| crystal | symmetry | theory | net spin moment [μ_B/atom] |
|---|---|---|---|
| SrTa2N2 (strontium tantalum nitride) | No. 166 | r²SCAN | 0.0 |